| Compound | Symmetry | Case | Functional | Result |
|---|---|---|---|---|
| dibismuth trisulfate | C2/c | - | HSE06 hybrid DFT | calculated band gap 6.00 eV |
| manganese(III) arsenate | P21/c | - | r2SCAN+U | maximum local magnetic moment 3.32 μB; magnetization 0.65 T; FM stabilisation energy against the most favourable competing order 3 meV per magnetic atom |
| Fe3GaSn2 | P6/mmm | (10-11) surface plane | r2SCAN meta-GGA | vacuum work function 4.50 eV |
| Ag18Bi5TaSe18 | P1 | - | r2SCAN+rVV10 | atomic volume 23.6 Å3/atom |